PBE0-D3(BJ) predicts that the gas-phase reaction Al(CH3CH(CH2)CH3)2(N(CH3)2) → Al(CH3CH(CH2)CH3)(N(CH3)2)(CH3) + CH3CHCH2 (remark: not checked against measurements) has a molar reaction enthalpy at 298 K of 88.8 kJ mol⁻¹ and an entropy change of the reaction at 298 K and 1 bar of 194 J/(mol K).

rev-vdW-DF2//r2SCAN+rVV10 predicts that the reaction Ru(dmbd)(CO)3 → Ru(dmbd)(CO)2* + CO* (Ru(dmbd)(CO)3 = tricarbonyl(2,3-dimethylbutadiene)ruthenium) at a full inhibitor layer of pyridine (bound by pyridine → C5H4N* + ½ H2; 4.7 per nm²), less one molecule per cell, on bare (111) face of copper (1.48 nm² periodic slab model) (remark: not checked against measurements; an unconfirmed saddle) has an apparent barrier (transition state vs. separated reactants) of 1.36 eV and a reaction barrier from the adsorbed state of 2.13 eV.

ωB97M-V/SMD//B3LYP-D4 gives the first transition state in the aqueous cleavage of the Al-O bond of Al(OH)2(H2O)-OAl(OH)2(H2O) (a cluster model of Al2O3) by HO2⁻ (keeping its O-O bond) (3 further explicit waters, etchant at 1 mol/L, a path on which the metal first binds the new group; at this point: Al-O forms) a Wiberg bond order between the central Al and the leaving O of 0.62, a central Al atomic charge (IAO) of 1.49 e, an IAO charge on the leaving O of -1.11 e and a Wiberg bond index (WBI) for the incipient Al–O bond of 0.17.

r2SCAN + harmonic transition-state theory predicts that an O vacancy near the interface of amorphous Al2O3 on cubic bixbyite In2O3(001) (7.3 Å into the bixbyite In2O3 from interface 1, total charge 0, reaction: the O vacancy + H2 → 2 H on its cations) (remark: one path at one site in one model; an end point may not be fully relaxed; may include a change elsewhere in the stack; only H's modes are counted; no tunnelling; not checked against measurements) has a hydrogen-to-deuterium isotope effect on the backward reaction rate at 125 °C of 2.2 and a hydrogen-to-deuterium isotope effect on the backward reaction rate at 400 °C of 1.7.

r2SCAN+rVV10 gives the etch step (*O)3Si(CH3) + HCl(g) → (*O)3SiCl + CH4(g) (HCl replacing CH3) on a-SiO2 surface at a coverage of 4.1 Si-CH3 nm⁻² (at the Si atom initially coordinated to three O at 1.62, 1.64 and 1.67 Å and one C at 1.85 Å, breaking the 1.85 Å bond, 1.45 nm² supercell) (remark: not checked against measurements; may include the release of crowding strain; one patch of a glass that a learned potential made; one site of one small amorphous model) a ΔE (separated reactants → separated products) of -1.05 eV, a reaction energy from separated reactants to adsorbed products of -1.26 eV and an E_des of the gaseous product of 0.20 eV.

HSE06 on r2SCAN geometries gives an O atom (bonded to 1 In and 2 Ga; 3.85 Å from the defect) at interstitial H (charge -1; as a hydroxyl; nearest metals Ga at 2.3 Å, In at 2.4 Å, Ga at 2.6 Å, Zn at 2.6 Å and In at 2.6 Å) in amorphous indium gallium zinc oxide with an atomic ratio of In:Ga:Zn = 1:2:1 (remark: such values missed their lab check; a learned potential made the glass; metals trap two of the electrons, and in HSE06 such forms are almost never as stable as charge +1; includes a lasting rearrangement of the glass; the sign means little, as η is near 1) a ¹⁷O C_Q of -5.28 MHz.

LDA on r2SCAN+rVV10 geometries gives a free-standing (010) slab of antipolar orthorhombic (Pbca) HfO2 with 6 cation layers (hkl in the 10.0 × 5.2 × 5.0 Å cell setting, 5 H2O/50 Å² adsorbed on each face) (remark: not checked against measurements; some molecules are loosely bound and turn easily; sensitive to the arrangement of H) a magnitude of the vacuum-level step across the film of 0.00 eV.

RPBE + transition-state theory with r2SCAN vibrations gives the Cu vacancy on Al-terminated C2/m CuAl(11-1) (topmost atoms moved to the most stable positions found in the ideal cut's cell, axes with β = 125°) (remark: the same calculation in r2SCAN missed its lab check on pure metals' adatoms; its lowest form is Al vacancy plus Al on Cu's site; a lower path may exist; this form of the face wouldn't be stable in equilibrium) a log10 D of the defect itself, not weighted by its concentration, in cm²/s at 300 °C along [1-10] of -12.1.

CCSD(T)//ωB97X-D3(BJ) predicts that gaseous OsO4 (name: osmium tetroxide) (remark: spin-contaminated) has an ionization energy without geometry relaxation of 12.77 eV.

HSE06 ΔSCF on r2SCAN geometries gives a silicon self-interstitial in 4H-silicon carbide in P63mc, No. 186 (4H polytype, charge -2, on the Si site with 4 C at 1.88 to 1.89 Å, atom: C with 4 Si at 1.78 to 1.92 Å, 1.9 Å from the defect) (remark: such values missed their lab check) a C 1s XPS chemical shift vs. the equivalent site in the defect-free crystal of -1.55 eV and a C 1s core-level binding energy shift relative to the average over C sites in the perfect crystal of -1.52 eV.

HSE06 on r2SCAN geometries predicts that an H atom (neighbours Zn at 1.69 Å (which has 4 O), Zn at 1.73 Å (3 O); nearest O at 2.31 and 2.50 Å) at interstitial H (charge 0; as H on metal; nearest metals Zn at 1.7 Å, Zn at 1.7 Å, Zn at 2.4 Å, Zn at 2.7 Å and Zn at 2.8 Å) in In-Zn-O in the amorphous phase (In:Zn at. ratio 1:5) (remark: a learned potential made the glass; this form is never the stable one in HSE06) has a s-projected atomic spin population (PAW sphere) of 0.181 electrons.

ωB97M-V/SMD//B3LYP-D4 gives acid attack by aqueous H3O⁺ on the silicon nitride model cluster Si(NH2)2F-NHSiH3 with hydrolysis of its Si–N bond (1 further explicit water, etchant at 1 mol/L, associative path) (remark: this method missed its lab check; with so few waters the separated reactants lie too high, so the etchant seems too reactive) a Gibbs free energy of the reactant complex relative to the separated reactants at 25 °C of -20.0 kJ mol⁻¹, a Gibbs energy of activation Δ‡G for TS1 measured from the isolated reactants (formation of the Si-O bond, 25 °C) of -14.9 kJ mol⁻¹, a ΔG(INT1, adduct) at 25 °C relative to separated reactants of -35.9 kJ mol⁻¹, a free energy at 25 °C of the second activated complex (2 hydrogen transfers) relative to the sum of the individual reactant free energies of -9.0 kJ mol⁻¹, a Gibbs free energy of the second intermediate (adduct) relative to the separated reactants at 25 °C of -94.7 kJ mol⁻¹ and a ΔG(25 °C) for separated reactants → TS3 (H transfer accompanying Si–O formation) of -20.1 kJ mol⁻¹.